First-principles data

[r2SCAN+rVV10] enargite-type Cu3SbS4, Hg substitutional on Cu (HgCu) (site 1 of 2), 1 of 12 replaced (remark: doubtful: it includes the strain energy of another functional's geometry): substitutional energy = 0.61 eV
[BEEF-vdW] Hf2NbC3 (No. 164), Zr substitutional on Nb (ZrNb), 1 of 4 replaced: substitutional energy = -0.60 eV